Computed values

According to r2SCAN meta-GGA, an O atom (bonded to 2 In and 1 Ga; 2.82 Å from the defect) at an O vacancy (charge 0; the missing O was bonded to 2 In and 1 Ga; nearest metals Ga at 1.4 Å, In at 1.7 Å, In at 2.3 Å, Ga at 3.3 Å and Zn at 3.8 Å) in low-density amorphous InGaZnO₄ (4.75 g/cm³) (remark: not checked against measurements; a learned potential made the glass; with the core hole its sign may differ) has an O 1s BE shift (initial state only) vs. mean O BE of the defect-free film of -0.08 eV and an initial-state chemical shift of the O 1s XPS binding energy from the same atom's defect-free value of 0.08 eV.